monoclinic zirconium oxide, Mg–Ge complex (MgZr–GeZr)
functional: r2SCAN
remark: the host may rearrange around Ge_Zr–Mg_Zr(0)
binding energy Eb for (Ge(Zr)–Mg(Zr))^× formed from Ge(Zr)^× + Mg(Zr)^× (positive means attraction): 0.68 eV

diamond cubic Si (Fd-3m), Zn on Si's site next to interstitial Si
functional: HSE06
remark: Zn_Si–Si_i(0) has rearranged away from the named sites
binding energy Eb for (Zn(Si)–Si(i))^× formed from Zn(Si)′′ + Si(i)^•• (positive means attraction): 3.53 eV

hexagonal boron nitride, H–H complex (H(i)–H(i))
functional: HSE06
remark: H_i–H_i(+2) is lower with its parts further apart
binding energy Eb for Fermi level at the valence band maximum (positive means attraction): -1.04 eV

monoclinic HfO2 (P21/c), Ta on Hf's site next to interstitial H
functional: HSE06
binding energy Eb for Fermi level at the host's own trapped hole's level (positive means attraction): -0.15 eV
binding energy Eb for Fermi level in the middle of the gap (positive means attraction): -0.15 eV
binding energy Eb for Fermi level at the conduction band minimum (positive means attraction): -0.10 eV
binding energy Eb for neutral defects (positive means attraction): 2.54 eV

HZO (Pc, no. 7), Y–Ti complex (YZr–TiHf), an ordered alloy
functional: r2SCAN
binding energy Eb for (Ti(Hf)–Y(Zr))^× formed from Ti(Hf)^× + Y(Zr)^× (positive means attraction): 0.20 eV
binding energy Eb for (Ti(Hf)–Y(Zr))′ formed from Ti(Hf)^× + Y(Zr)′ (positive means attraction): 0.12 eV
binding energy Eb for (Ti(Hf)–Y(Zr))′′ formed from Ti(Hf)′ + Y(Zr)′ (positive means attraction): -0.06 eV
binding energy Eb for (Ti(Hf)–Y(Zr))′′′ formed from Ti(Hf)′′ + Y(Zr)′ (positive means attraction): -0.26 eV

bixbyite indium sesquioxide, Hf–C complex (HfIn–CO)
functional: HSE06
binding energy Eb for Fermi level at the conduction band minimum (positive means attraction): -0.28 eV
binding energy Eb for neutral defects (positive means attraction): -0.28 eV

wurtzite aluminum nitride, Zn–Ti complex (ZnAl–TiAl)
functional: PBE0
binding energy Eb for (Ti(Al)–Zn(Al))^• formed from Ti(Al)^• + Zn(Al)^× (positive means attraction): 0.18 eV
binding energy Eb for (Ti(Al)–Zn(Al))^× formed from Ti(Al)^• + Zn(Al)′ (positive means attraction): 0.68 eV
binding energy Eb for (Ti(Al)–Zn(Al))′ formed from Ti(Al)^× + Zn(Al)′ (positive means attraction): 0.14 eV

4H-silicon carbide, C–Cl complex (C(i)–Cl(C))
functional: HSE06
remark: Cl_C–C_i(0) has rearranged away from the named sites
binding energy Eb for (Cl(C)–C(i))^× formed from Cl(C)^× + C(i)^× (positive means attraction): 3.95 eV